Calculated properties

Calculations on the Hf_La–V_O pair in A-type La2O3 (charge -3, spin 1, on the O site with 4 La at a mean 2.39 Å, about Cs symmetry, nucleus: O with 1 Hf at 2.04 Å and 4 La at 2.36 to 3.16 Å, 4.58 Å from the atom with the most spin, mean of 2 alike) with PBEsol on HSE06 geometries (remark: the ground state is unsure) yield an isotropic ¹⁷O HFCC of 0.03 MHz, an anisotropic part b of the ¹⁷O hyperfine interaction (A∥ = a_iso + 2b) of -0.96 MHz, a ¹⁷O quadrupole coupling constant of -2.12 MHz and a ∫(ρ↑ − ρ↓) dV over the atom's Voronoi cell of 0.038 electrons. With r²SCAN-D4//ωB97X-D3(BJ), we obtain for the gas-phase ligand exchange MoO2F2 + SiH(CH3)3 → MoH(O)2F + SiF(CH3)3 (remark: not checked against measurements) an enthalpy of activation at 298 K (singlet pathway, from separated reactants) of 41.0 kJ mol⁻¹. Calculations on thermal Co ALD on Co(0001) using Co(Me-amd)2 followed by H2O2 (doses: 10 Pa for 2 s then 100 Pa for 10 s, with 5 s purges, Me-amd: N,N'-dimethylacetamidinate) with a mean-field microkinetic model on optB88-vdW//rev-vdW-DF2 (worse than guessing on published processes) (remark: this model missed its lab check; the model has no sink for the precursor's carbon, so any that stays limits growth; saturation is unsure, as dense layers rebuild the surface; no growth of Co, with solid C favoured; that may be false, as this functional puts deposition too far uphill) yield a net Co loading per cycle at T = 100 °C of 0.00 atoms/nm² and a net Co loading per cycle at T = 200 °C of 0.00 atoms/nm². With LAK on r²SCAN geometries, we obtain for an O atom (bonded to 3 Ga; 2.87 Å from the defect) at an O vacancy (charge 0; the missing O was bonded to 3 Ga; nearest metals Ga at 1.4 Å, Ga at 1.8 Å, Ga at 2.2 Å, Ga at 3.4 Å and Ga at 3.4 Å) in amorphous In-Ga-O with In:Ga = 1:5 (remark: such values missed their lab check; a learned potential made the glass) a ¹⁷O quadrupole coupling C_Q (eQV_zz/h) of 5.63 MHz. Calculations on the reaction MoBr2* + H* → MoBr* + HBr* on Mo/Si-terminated tetragonal MoSi2(110) with RPBE//rev-vdW-DF2 (remark: no saddle, and the path may rise further) yield a barrier along the proposed path, relative to the separately adsorbed reactants of 1.88 eV. Calculations on one Ge interstitial in porous carbon-doped oxide (SiCOH) with a methyl-to-Si ratio of 2/3 (charge 0, mean over cells) with r²SCAN+rVV10 on r²SCAN geometries (remark: not checked against measurements; the glass is a bond-switching model) yield a barrier to diffuse 10 Å from its lowest-energy site of 2.83 eV. With DD-RSH-CAM, we obtain for Ta_Al in rhombohedral LaAlO3 [R-3c, No. 167] a 0–0 transition energy for hole capture starting from charge state +1 of 5.35 eV, a relaxation energy for hole capture in charge state +1 of 1.07 eV, a ⟨ħω⟩ (h⁺ capture, initial q = +1) of 83 meV, a lower bound on the Huang–Rhys factor S for hole capture in charge state +1 of 13.0, a classical nonradiative hole-trapping barrier (defect charge +1 before capture) of 4.26 eV and a PL peak position for radiative hole capture by the +1 charge state of 4.28 eV. Calculations on the elementary step Rh(CH2CHCH2)(CO)2(ads) → Rh(CH2CHCH2)(CO)(ads) + CO(ads) on MnP-structured RhSi(011) (cell axes b < a < c) terminated by Si, at Si precoverage of 12.6 nm⁻² (1.58 nm² cell) with harmonic transition-state theory on rev-vdW-DF2 (remark: this method missed its lab check on clean surfaces' barriers; the barrier may be too high, as the path starts above the reactants' lowest state; the search may have missed a lower arrangement of the layer; may be too fast, as any rise to the separated fragments isn't counted) yield a log10 of the reactive sticking coefficient at 300 °C of 0.0. With r²SCAN with HSE06 band edges, we obtain for Rh_Hf in monoclinic HfO2 (remark: a further charge may be stable) a q_min (lowest stable charge state) of -5 e. With HSE06 on r²SCAN geometries, we obtain for an O atom (bonded to 1 In, 1 Ga and 1 Zn; 3.54 Å from the defect) at an O vacancy (charge +2; the missing O was bonded to 2 Ga and 1 Zn; nearest metals Zn at 2.1 Å, Ga at 2.3 Å, Ga at 2.9 Å, Ga at 3.0 Å and Zn at 3.7 Å) in amorphous In-Ga-Zn-O (In:Ga:Zn = 1:2:1) (remark: such values missed their lab check; a learned potential made the glass) a ¹⁷O quadrupole coupling C_Q (eQV_zz/h) of 5.57 MHz. Calculations on vacancy-mediated potassium diffusion in TaN [P-6m2, No. 187] (on Ta's site, paired with a vacancy of Ta) with DFT-r2SCAN (remark: not checked against measurements; a structure wasn't relaxed in its final electronic state; activation energies built on it missed their lab check) yield a migration barrier within the (001) plane of 3.96 eV, an upper bound on the migration barrier for three-dimensional diffusion of 4.31 eV and a highest transition-state energy among the impurity hops, referenced to the ground-state impurity–vacancy complex of 0.28 eV. With LAK on r²SCAN geometries, we obtain for an O atom (bonded to 3 In; 3.86 Å from the defect) at interstitial H (charge +1; as a hydroxyl; nearest metals Zn at 2.4 Å, Zn at 2.5 Å, Zn at 2.7 Å, In at 2.8 Å and Zn at 3.0 Å) in amorphous In-Zn oxide (In:Zn = 1:3) (remark: such values missed their lab check; a learned potential made the glass) a ¹⁷O quadrupole coupling C_Q (eQV_zz/h) of 3.98 MHz. Calculations on the removal of one surface atom as SiCl4(g) on siloxane-bridged (0001) surface of α-quartz SiO2, initially bare, after substitution of 2 Cl for each of 3.5 O atoms per nm² (1.44 nm² cell) with RPBE//r²SCAN+rVV10 (remark: not checked against measurements; a rebuilt layer, which a real surface needn't reach; an upper bound) yield an E_rem, lowest value among the sites found, any ligands sourced from the surface of 4.43 eV. Calculations on S adsorbed on clean Rh(111), coverage 5.4 nm⁻² (0.75 nm² cell) with r²SCAN+rVV10 (remark: r2SCAN+rVV10's magnetism here may be an artefact; this method missed its lab check on level shifts) yield a work function (WF) of 5.32 eV and a work function shift with respect to the unmodified surface of 0.08 eV. With G0W0@ωB97X-D3(BJ)//ωB97X-D3(BJ), we obtain for gaseous CHClI2 (name: chlorodiiodomethane) an IE of occupied level 1, numbered from the top with degenerate levels merged of 9.6 eV, an IE of occupied level 2, numbered from the top with degenerate levels merged of 10.1 eV, an IE of occupied level 3, numbered from the top with degenerate levels merged of 10.5 eV, an IE of occupied level 4, numbered from the top with degenerate levels merged of 11.5 eV, an IE of occupied level 5, numbered from the top with degenerate levels merged of 11.9 eV and an IE of occupied level 6, numbered from the top with degenerate levels merged of 14.3 eV. With r²SCAN on HSE06 geometries, we obtain for the B_Ge–F_i pair in zinc-blende Si0.5Ge0.5 [F-43m, No. 216] (an ordered alloy, charge -1, spin 1/2, about Cs symmetry, nucleus: Ge with 4 Si at 2.40 to 2.41 Å, 3.25 Å from the atom with the most spin) (remark: this charge is never the stable one; probably depends on the cell's size; the isotropic part lacks core polarization) an a_iso(⁷³Ge) of -21.8 MHz and a uniaxial part (A∥ − A_iso)/2 of the Ge-73 hyperfine tensor of 0.60 MHz. Calculations on an O atom (bonded to 4 In; 2.75 Å from the defect) at an O vacancy (charge +2; the missing O was bonded to 4 In; nearest metals In at 2.3 Å, In at 2.4 Å, In at 2.5 Å, In at 2.6 Å and Ga at 3.5 Å) in amorphous In-Ga-Zn-O (In:Ga:Zn = 3:1:2) with HSE06 on r²SCAN geometries (remark: such values missed their lab check; a learned potential made the glass) yield a ¹⁷O quadrupole coupling C_Q (eQV_zz/h) of -2.02 MHz. Calculations on a single rhodium adatom at the B-type step edge, with its triangular microfacet, on hafnium (0001) with transition-state theory on PBEsol (remark: the same calculation in r2SCAN+rVV10 missed its lab check on barriers; the prefactor is assumed, and may be tenfold off) yield a k_ex,down per path (T = 25 °C) of 1100 s⁻¹, a k_ex,down per path (T = 100 °C) of 85000 s⁻¹, a k_ex,down per path (T = 250 °C) of 1.2e+07 s⁻¹ and a k_ex,down per path (T = 400 °C) of 1.9e+08 s⁻¹. Calculations on H2O* on Ir(111) bearing 2.5 pre-adsorbed N,N′-dimethylacetamidinate (Me-amd) ligands per nm² (1.61 nm² cell, Me-amd: N,N'-dimethylacetamidinate) with RPBE//rev-vdW-DF2 (remark: the same calculation in rev-vdW-DF2 missed its lab check on clean surfaces) yield an adsorption energy E_ads (negative = bound) of -0.38 eV. With HSE06 (partly with r²SCAN force constants) + T-matrix, we obtain for Ta on C's site in 4H-SiC [P63mc] (4H polytype, quasi-cubic (k) C site, charge +3, Ta relaxed off the site, like an interstitial beside a vacancy) (remark: not checked against measurements; the defect's scattering is probably a little low; a charged defect's resonance can depend on the cell's size; from a small supercell, whose images affect the defect strongly) a ν_res, lowest resonant scattering frequency of phonons, sharp or broad, from phase shifts of 3.4 THz. Calculations on a Ga atom (bonded to 4 O; 3.19 Å from the defect) at an O vacancy holding two H (charge +2; as one H on metal and a hydroxyl; the missing O was bonded to 3 Ga; nearest metals Ga at 1.8 Å, Ga at 2.0 Å, Ga at 2.2 Å, Ga at 3.1 Å and Zn at 3.6 Å) in amorphous Ga-Zn oxide (Ga:Zn = 5:1) with HSE06 on r²SCAN geometries (remark: such values missed their lab check; a learned potential made the glass; the sign means little, as η is near 1) yield a gallium-71 quadrupolar coupling C_Q of -18.8 MHz. Calculations on an In atom (bonded to 6 O at 2.07 to 2.61 Å) in amorphous In-Ga-Zn-O (In:Ga:Zn = 4:1:1) (defect-free, quenched sample 6) with r²SCAN with semicore states (remark: such values missed their lab check, which had only other elements; a learned potential made the glass) yield a C_Q (e²qQ/h) of ¹¹⁵In of -388 MHz. With PBE0-D3(BJ)/SMD//B3LYP-D4, we obtain for the aqueous cleavage of the Si-O bond of Si(OSi(OH)3)F2-OSi(OH)3 (a cluster model of SiO2) by H3PO4 (3 further explicit waters, etchant at 1 mol/L, associative path) (remark: this method missed its lab check) a free energy of the pre-reaction complex with respect to the isolated reactants at 25 °C of 11.6 kJ mol⁻¹ and a relative Gibbs energy of the intermediate adduct (25 °C, separated reactants taken as zero) of 7.5 kJ mol⁻¹. With ωB97M-V//r²SCAN+rVV10, we obtain for the reaction Al* + F* + CH3SH(g) → Al(SCH3)* + HF(g) at a top Al atom (originally bonded to 3 O and 3 F) on (0001) surface of fluorinated α-Al2O3, 15.3 F atoms/nm² (1.37 nm² cell) (remark: not checked against measurements) a reaction energy of the ligand's uptake of 1.58 eV.